Formula	Space group	Case	Functional	Remark	Result
PtSSe	-	nanosheet	HSE06 hybrid DFT	doubtful	conduction band minimum below the vacuum level 4.63 eV
In2PAs	P-4m2	neutral P vacancy, 32-atom cell, from the pure elements	revPBE	doubtful: it includes the strain energy of another functional's geometry	formation enthalpy 2.38 eV
ordered InSe0.5S0.5	#31	-	HSE06@PBE	-	computed minimum direct band gap 1.985 eV
(10-10)-oriented Ga2AlN3 surface	#164	10.3 Å film	WC	-	E_vac − EF 5.36 eV